formula	symmetry	case	theory	remark	result	lab value
LiMnAsO4	I-4	ε_[001] = +1.6%, uniaxial	mBJ	-	total magnetic moment per atom 0.7 μB/atom	-
ordered Mg0.8Cd0.2O	Immm	-	PBEsol	-	K_0 155 GPa	-
ordered Ge0.375Si0.625	R3m	-	PBEsol	-	calculated energy gap 0.5 eV	-
InGaPAs	P3m1	-2.4% biaxial strain in the (0001) plane	LDA	without LO-TO splitting	top zone-centre optical mode 336 cm⁻¹	-
Co2Ge	Pnma	-	PBE	-	total magnetic moment per atom 0.4 μB/atom	-
WC-type NbN	P-6m2	-2.4% biaxial strain in the (0001) plane	PW91	-	electronic DOS in a window of about ±0.2 eV centered on the Fermi energy 0.100 states/eV per atom	-
MgGeO3	R32	under 2 GPa	PBE	-	min. optical phonon freq. at Γ (imag. as negative) 206.2 cm⁻¹; average high-frequency dielectric constant 3.835; directionally averaged long-wavelength refractive index 1.958; linear birefringence (e-ray index minus o-ray index) 0.041	MgGeO3 (phase not stated) at ambient pressure: refractive index = 1.759 (at 589 nm, greatest principal value)
CsAu3AsCl	P3m1	-	PET-MAD-S 1.6+D3(BJ) (machine-learned potential)	doubtful: it relaxed to a cell whose proportions differ from the given one's by over 8%	min. optical phonon freq. at Γ (imag. as negative) 31.02 cm⁻¹	-
Mg3SSeTe	P3m1	+1% uniaxial strain along [11-20], other dimensions held	HSE06@PBE	-	calculated minimum vertical band gap 2.140 eV	-
Sn2GeSiO8	Pm	+3% isotropic strain within the (001) plane	PBEsol	-	unit cell dimension a 4.639 Å; lattice parameter b 3.106 Å; lattice parameter c 8.854 Å; volumetric mass density 6.067 g/cm^3; average nearest-neighbor distance 1.910 Å; shortest Si–X distance (X in the first shell) 1.751 Å	-
Pd4GeV	P-6m2	-	MACE-MPA-0 (machine-learned potential)	-	heat of formation -0.3 eV atom⁻¹	-
RbTl2Bi	Fm-3m	-	PBEsol	without LO-TO splitting	top zone-centre optical mode 101 cm⁻¹	-
Ge4N4SO	Cm	-	SCAN	-	calculated energy gap 2.7 eV	-
Cd3Zn3S5Se	P3m1	ε_[11-20] = +3%, uniaxial	PET-OMat-S (machine-learned potential)	-	cell volume per atom 24 A^3/atom	-
AuP2SbSe6	C2	on the lattice of AgP2SbSe6	LDA	doubtful	effective mass of electrons 0.79 m_0	-
Hg4SnSe4Te	R3m	-	PET-OMat-S (machine-learned potential)	-	cell volume per atom 26 A^3/atom	-